DFT results

formula	symmetry	functional	remark	highest optical phonon frequency at Γ [cm^-1]
AlCu₄In	C2/m	DFT (PBEsol)	without LO-TO splitting	292
Bi₂PbSn₂	I4/mmm	DFT (PBEsol)	without LO-TO splitting	141
Ag₂BaS₃SeSi	P1	MACE-MPA-0 (machine-learned potential)	without LO-TO splitting	465
CuMgO₂	I4mm	rev-vdW-DF2	without LO-TO splitting	674
InPTeZn	R3m	BLYP	without LO-TO splitting	289
CoMo₈	I4/mmm	SevenNet-0 (machine-learned potential)	without LO-TO splitting	197
I₄Sb₄Se₃Te	P3m1	DFT-LDA	without LO-TO splitting	197
B₂Fe₅	C2/c	r2SCAN meta-GGA	doubtful; without LO-TO splitting	642
GeSeZn	P3m1	PET-MAD-S 1.6 (machine-learned potential)	without LO-TO splitting	180
In₂Rh₆SnTi₃	Immm	MACE-MPA-0 (machine-learned potential)	without LO-TO splitting	224
Br₄CuIn	C2/m	optB88-vdW	without LO-TO splitting	199
Al₃CoHf₃Rh₂	P-62m	SevenNet-0 (machine-learned potential)	doubtful: it relaxed to a cell whose proportions differ from the given one's by over 8%; without LO-TO splitting	269
BPtRh₂Sc	P4/mmm	PET-OMat-S (machine-learned potential)	without LO-TO splitting	610
Mn₄Pt₅	I4/mmm	PET-OMat-S (machine-learned potential)	without LO-TO splitting	253
Co₅NiSe₈	F-43m	MACE-MPA-0 (machine-learned potential)	without LO-TO splitting	254
CoHf₆Te₂	P-62m	DFT (PBEsol)	without LO-TO splitting	215